| crystal | symmetry | theory | colour parameter L* | color coordinate a* | color parameter b* | CIELAB chroma C* |
|---|---|---|---|---|---|---|
| Ca2IrZn3Ga4 | P-4m2 | DFT-r2SCAN | 83 | 2 | 9 | 9 |
| YRu2SiP | I4mm | DFT-r2SCAN | 72 | -1 | 6 | 6 |
| LaAu3Al4 | P4/mmm | DFT-r2SCAN | 74 | 4 | 2 | 5 |
| Nd2AuP3 | Pnma | DFT-r2SCAN | 73 | -2 | -1 | 2 |
| VMnFe6 | Pm-3 | DFT-r2SCAN | 80 | 3 | 1 | 3 |
| BaMg6Bi4 | I4/mmm | r2SCAN+rVV10 | 73 | 3 | 3 | 5 |
| Pt2AuAl4 | C2/m | DFT-r2SCAN | 79 | 2 | -1 | 2 |
| Ti4SnPN2 | P-6m2 | DFT-r2SCAN | 78 | 2 | 2 | 3 |
| CaRh3P2 | C2/m | DFT-r2SCAN | 78 | 1 | 2 | 2 |
| ScCoPtIn | F-43m | DFT-r2SCAN | 75 | -5 | 5 | 7 |
| Hf2WAu | P4/mmm | DFT-r2SCAN | 74 | -1 | -4 | 4 |
| Ba2AlSn2 | C2/m | DFT-r2SCAN | 73 | -2 | 3 | 4 |
| SrZn2 | P6_3/mmc | DFT-r2SCAN | 85 | -1 | 5 | 5 |
| LaGa2Al | Ama2 | DFT-r2SCAN | 83 | 2 | 3 | 4 |
| Y5CuTe4 | I4/m | r2SCAN+rVV10 | 60 | 6 | 2 | 6 |
| CaNiIn4 | Cmcm | DFT-r2SCAN | 84 | 1 | 2 | 2 |
| ordered ZrIn0.75Al0.25 | P4/mmm | DFT-r2SCAN | 74 | 2 | 1 | 2 |
| YNi2Al | R-3m | DFT-r2SCAN | 81 | -1 | 3 | 4 |
| CuNiSe3 | C2/m | DFT-r2SCAN | 82 | 0.00 | 2 | 3 |
| TiNi4Rh | P6/mmm | DFT-r2SCAN | 85 | 1 | 0.00 | 1 |
| CoPt | Cmcm | DFT-r2SCAN | 85 | 3 | 0.00 | 3 |
| Zr2N | I4_1/amd | DFT-r2SCAN | 77 | 0.00 | 2 | 2 |
| YPdZnGa2 | I-4m2 | DFT-r2SCAN | 74 | 14 | 10 | 17 |
| Ta5Mo4Ir | P4/mmm | DFT-r2SCAN | 80 | 2 | 4 | 4 |